Computed values

r²SCAN gives V_O near the a-La2O3/a-HfO2 interface (depth 2.3 Å in a-La2O3 from interface 1, site with 4 La bonds, Fermi level at the a-La2O3 valence-band maximum, referenced to O2 molecules) (remark: one site in one model; includes a wider rearrangement of the stack; a lower structure may be missing; not checked against measurements) a defect formation energy E_f for q = +2 of -0.03 eV.
r2SCAN+rVV10//rev-vdW-DF2 predicts that atomic H adsorbed on Ni-terminated δ-Ni2Si(100) (axes b < a < c) precovered with 22.9 Ni per nm² (1.05 nm² cell) (remark: the same calculation in rev-vdW-DF2 missed its lab check on clean surfaces; may include the slab's own magnetism) has a formation energy relative to H2(g) of -0.59 eV and a change in E_ads with respect to the pristine surface (positive = less strongly bound) of -0.25 eV.
r2SCAN+rVV10//rev-vdW-DF2 gives CHC adsorbed on Al/Cu-terminated θ-CuAl2(101) (remark: the same calculation in rev-vdW-DF2 missed its lab check) an E_form using CH4 gas and H2 gas as references of 3.63 eV.
HSE06 gives the F_O defect in a-In-Ga-Zn-O with a cation ratio of In:Ga:Zn = 1:1:2 (relative to half a molecule each of F2 and O2, electron chemical potential at the CBM, O site with original nearest neighbours Ga at 1.79, 1.85 Å and Zn at 1.94 Å) (remark: a learned potential made the glass; not checked against measurements; one site in one model; it settled at another place or with other bonds) an E^f (q = +1) of -0.54 eV.